crystal & system & theory & remark & Y 3d5/2 binding energy (referenced to the vacuum level of the adsorbate-free surface, calibrated to one measured line) [eV] \\
\hline
hydroxylated bixbyite Y$_{2}$O$_{3}$(111) surface with 3.1 bridging OH groups per nm² & surface Y atom (bonded to 5 O, and to 2 O of the adsorbate; 1.4 Å below the adsorbate-free surface's top heavy atom) beside reacted acetylacetone (enol) (split into C5H7O2 (on Y) and H (on O)), coverage = 0.52/nm2 & r²SCAN ΔSCF on r²SCAN+rVV10 geometries & its lab check passed, but had no case like this; its calibration, in a metal, may not carry over; other products may be lower; less sure for a transition metal in a compound & 160.58 \\